We ran HSE06 on r2SCAN geometries on the 90-degree Shockley partial in BAs in F-43m (Burgers vector 1/6⟨112⟩, line along ⟨110⟩, glide plane (111), core structure: glide set, with the double-period reconstruction, dipole array with cores 17 Å apart) (remark: not checked against measurements) and found that its line energy (core, elastic and stacking fault parts, mean of the As and B cores) is 0.924 eV/Å.